Computed values

We ran r2SCAN+rVV10 on Cs2USe2Br2 in I4/mmm and found that its electron density of states mass is 3.4 m_e, its effective density of conduction states at 300 K is 1.6e+20 per cm³, its distance to the next conduction band of its spin is 0.23 eV, its hole mass is 13 m_e, its hole density of states mass is 9.4 m_e and its effective density of valence states at 300 K is 7.2e+20 per cm³.
When InPF6 in R-3m is calculated with HSE06, the calculated least direct gap is 6.01 eV and the calculated band gap with spin-orbit coupling is 5.66 eV.
We ran r2SCAN+U on K2CeMnO4 in P2/m and found that its nearest neighbours (Ce–O) is 2.19 Å, its nearest neighbours (Mn–O) is 2.24 Å and its nearest neighbours (K–O) is 2.70 Å.
We ran r2SCAN on SrYMgIn in P4mm and found that its width of hyperbolic range is 0.00 eV and its mean interband ε2 from 800 to 2500 nm is 30.